{"compound": "Y3GaS6", "space_group": "No. 36", "system": "vanadium atom occupying a gallium lattice site", "method": "r2SCAN with HSE06 band edges", "number of unpaired spins in charge state +2": 0.00, "number of unpaired spins in charge state +1": 1, "number of unpaired spins in charge state 0": 2, "number of unpaired spins in charge state -1": 3}
{"compound": "Cs2CdSn3Se8", "space_group": "No. 19", "system": "N_{Se} center, site 4a: 0.02 0.11 0.74", "method": "r2SCAN+rVV10 with HSE06 band edges", "remark": "further charges may be stable", "number of unpaired spins in charge state 0": 1, "number of unpaired spins in charge state -1": 0.00}
{"compound": "SrGeTeO6", "space_group": "P312", "system": "Ge on Te's site", "method": "r2SCAN with HSE06 band edges", "remark": "further charges may be stable", "number of unpaired spins in charge state 0": 2, "number of unpaired spins in charge state -1": 1, "number of unpaired spins in charge state -2": 0.00}
{"compound": "monoclinic ZnSiO3 pyroxene", "system": "F_{O} center, 8f lattice site located at 0.12, 0.26, 0.13", "method": "r2SCAN with HSE06 band edges", "number of unpaired spins in charge state +1": 0.00, "number of unpaired spins in charge state 0": 1, "number of unpaired spins in charge state -1": 0.00}
{"compound": "CuTiPSe5", "space_group": "No. 2", "system": "F_{Se} center, 2i Wyckoff site with reduced coordinates (0.28, 0.44, 0.67)", "method": "r2SCAN+rVV10 with HSE06 band edges", "number of unpaired spins in charge state +1": 0.00, "number of unpaired spins in charge state 0": 1, "number of unpaired spins in charge state -1": 0.00}
{"compound": "tetragonal PbTiO3", "space_group": "P4mm", "system": "Co on Ti's site", "method": "r2SCAN with HSE06 band edges", "number of unpaired spins in charge state +1": 2, "number of unpaired spins in charge state 0": 5, "number of unpaired spins in charge state -1": 4, "number of unpaired spins in charge state -2": 3}
{"compound": "AgMnO4", "space_group": "P21/c", "system": "F on O's site, site 4e at 0.23 0.56 0.48", "method": "r2SCAN with HSE06 band edges", "number of unpaired spins in charge state +1": 0.00, "number of unpaired spins in charge state 0": 1, "number of unpaired spins in charge state -1": 2}
{"compound": "CdZn4Se4S", "space_group": "No. 44", "system": "Co_{Zn} center, Wyckoff 4d, x = 0, y = 0.4, z = 0.02", "method": "r2SCAN with HSE06 band edges", "number of unpaired spins in charge state +1": 4, "number of unpaired spins in charge state 0": 3}